Computed values

gallium phosphide, $\mathrm{Mg_{Ga}}$-$\mathrm{N_{P}}$ pair, charge -1, C3v symmetry, local vibrational mode: the 2nd highest of 3, mainly a stretch of Mg-N | PBEsol at r2SCAN's lattice | harmonic vibrational frequency (64-site supercell, single k-point) 488 cm⁻¹
β-Si$_3$N$_4$(0001) with NH$_2$ and NH coverages of 6.0 and 6.0 nm⁻², gain peak (mostly the antisymmetric N-H stretch of weakly hydrogen-bonded NH2 bonded to Si) in the infrared difference spectrum (after less before, reacting groups only, field normal to the surface, 20 cm-1 line width) of the step N-HfCl3* + N2H4 → N-HfCl2(NHNH2)* + HCl (earlier: HfCl4 binds at N-H and loses Cl as HCl), slab model with a cell area of 1.5 nm² | r2SCAN+rVV10 (remark: such values missed their lab check in r2SCAN+rVV10; the product may have lower forms) | harmonic vibrational frequency 3604 cm⁻¹
cubic Y2O3 [Ia-3], interstitial O, charge +2, C1 symmetry, local vibrational mode: the 2nd highest of 2, an asymmetric O-O-O stretch | r²SCAN (remark: its lab check passed, but had no case like this) | harmonic frequency 665 cm⁻¹ | harmonic wavenumber after ¹⁶O → ¹⁸O isotopic substitution of the defect's oxygen 650 cm⁻¹
amorphous SiO2 with 4.1 OH per nm², band of the Si-O stretch of O bonded to Ru and Si (the higher in wavenumber of 2 such; one mode per cell) at the reacting site after the step O-H* + O-Ru(EtCp)* → (O)2Ru* + EtCpH (earlier: Ru(EtCp)(dmpd) binds at O-H and loses dmpd as Hdmpd; dmpd = 2,4-dimethylpentadienyl), 1.5 nm² cell | rev-vdW-DF2 (remark: such values missed their lab check in r2SCAN+rVV10; one small patch, and a learned potential made the glass; the product may have lower forms) | harmonic vibrational frequency 976 cm⁻¹